Computed values

compound & symmetry & case & functional & mean density of states in a window of roughly ±0.2 eV centred on E_F [states/eV per atom] \\
\hline
CoNiGe4 & No. 166 & on the lattice of CoNiSi4 & LDA & 0.198 \\
Hf3ZrCN3 & R3m & +0.5% uniaxial strain along [0001] & r²SCAN & 0.279 \\